DFT results

formula; symmetry; system; functional; remark; resonant frequency of phonon–defect scattering [THz]
wurtzite AlN; P63mc; Re on Al's site, charge +2, 2 unpaired electrons; r2SCAN + T-matrix; "not checked against measurements; the defect's scattering is probably a little low; a weak resonance can come from the cell's size; leaves out scattering by the defect's spin or reorientation"; 2.5
4H-silicon carbide; P6_3mc, #186; W_C center, 4H polytype, hexagonal (h) C site, neutral, W relaxed off the site, like an interstitial beside a vacancy; HSE06 (partly with r2SCAN force constants) + T-matrix; "not checked against measurements; from a small supercell, whose images affect the defect strongly"; 3.9
gallium arsenide; -; Pt_Ga center, charge -1; r2SCAN + T-matrix; "not checked against measurements; the defect's scattering is probably a little low; a weak resonance can come from the cell's size; rough, as its electronic state depends on the k-points; sensitive to a small gap between the defect's levels"; 1.3
C; Fd-3m; Y on C's site, neutral, 1 unpaired electron; HSE06 (partly with r2SCAN force constants) + T-matrix; "not checked against measurements; leaves out scattering by the defect's spin or reorientation; from a small supercell, whose images affect the defect strongly; rough, as an atom is too loosely held to be harmonic"; 1.5
zincblende GeSi; -; Mn_Ge center, ordered model, neutral, 3 unpaired electrons; PBEsol (partly with r2SCAN force constants) + T-matrix; "not checked against measurements; leaves out scattering by the defect's spin or reorientation; rough, as its electronic state depends on the k-points; the real, disordered material conducts heat much less well"; 1.3
zincblende aluminum phosphide; F-43m, #216; Mo_Al center, charge +1, 2 unpaired electrons; PBEsol (partly with r2SCAN force constants) + T-matrix; "not checked against measurements; the defect's scattering is probably a little low; a weak resonance can come from the cell's size; leaves out scattering by the defect's spin or reorientation"; 2.5
diamond cubic Si; Fd-3m; interstitial As, charge +1; PBEsol (partly with r2SCAN force constants) + T-matrix; "not checked against measurements; from a small supercell, whose images affect the defect strongly"; 2.4
gallium phosphide; -; Hf_Ga center, charge +1; r2SCAN + T-matrix; "not checked against measurements; the defect's scattering is probably a little low; a weak resonance can come from the cell's size"; 2.0
BN; F-43m; Sb on B's site, neutral; PBEsol (partly with r2SCAN force constants) + T-matrix; "not checked against measurements; from a small supercell, whose images affect the defect strongly"; 5.4
beta-Si3N4; P63/m; P on N's site, 6h N site, neutral, P relaxed off the site; PBEsol (partly with r2SCAN force constants) + T-matrix; "not checked against measurements; this method makes the pure crystal's conductivity far too high"; 4.6
MgO; Fm-3m; Fe on Mg's site, charge +1, 5 unpaired electrons; PBEsol (partly with r2SCAN force constants) + T-matrix; "not checked against measurements; the defect's scattering is probably a little low; a weak resonance can come from the cell's size; leaves out scattering by the defect's spin or reorientation"; 5.5
cubic boron phosphide; -; Ru_B center, charge +1; r2SCAN + T-matrix; not checked against measurements; 4.0
α-aluminum oxide; -; W_Al center, neutral, 3 unpaired electrons; HSE06 (partly with r2SCAN force constants) + T-matrix; "not checked against measurements; leaves out scattering by the defect's spin or reorientation"; 4.0
indium arsenide; -; Li_i center, charge +1; PBEsol (partly with r2SCAN force constants) + T-matrix; "not checked against measurements; the defect's scattering is probably a little low; a weak resonance can come from the cell's size; the host's gap nearly or wholly closes in this functional"; 2.2
tetragonal rutile tin dioxide; -; Zr_Sn center, neutral; r2SCAN + T-matrix; not checked against measurements; 2.8
wurtzite BeO; P63mc; Mg on Be's site, neutral; PBEsol (partly with r2SCAN force constants) + T-matrix; not checked against measurements; 6.3
indium phosphide; -; B_In center, neutral; HSE06 (partly with r2SCAN force constants) + T-matrix; not checked against measurements; 3.3
germanium; -; F_i center, charge -1; PBEsol (partly with r2SCAN force constants) + T-matrix; "not checked against measurements; the host's gap nearly or wholly closes in this functional"; 1.7